Simulation summary

Mg3ZnSi2O8 (R-3m) was studied in r2SCAN+D3(BJ), where its directional harmonic mean hole mass ⟨1/mh*⟩⁻¹ equals 1.405 m_e.
ordered Mg0.5Zn0.5Zr (P4mm, no. 99) was studied in HSEsol+SOC, where its calculated energy band gap equals 0.00 eV.
Hf3VCN3 (Pmmm) was studied in DFT-PBEsol, where its ΘD (elastic) equals 569.6 K.
Within SevenNet-l3i5 (machine-learned potential), HfCdN2 (R-3m, no. 166) is found to have a mean atomic volume of 12.8 A^3/atom.
BaK2S2 (I4/mmm, no. 139) was studied in BEEF-vdW (remark: doubtful: the cell is unstable against strain in DFT), where its elastic stiffness constant C11 equals 52.26 GPa, its elastic stiffness constant C12 equals 7.33 GPa, its elastic stiffness constant C13 equals 7.59 GPa, its elastic stiffness constant C33 equals 70.67 GPa and its elastic stiffness constant C44 equals -42.04 GPa.
AuLaSb (P3m1, no. 156) was studied in BEEF-vdW, where its formation energy from the elements equals -0.88 eV atom⁻¹.
AgCuF6 (R-3) was studied in HISS, where its wavenumber of the lowest-lying optical phonon at the Brillouin zone centre (negative if imaginary) equals 119.3 cm^-1.
Within DFT-PBEsol, aluminum arsenate (P2/c, no. 13) (remark: doubtful) is found to have a directional harmonic mean hole mass ⟨1/mh*⟩⁻¹ of 1.679 m_e.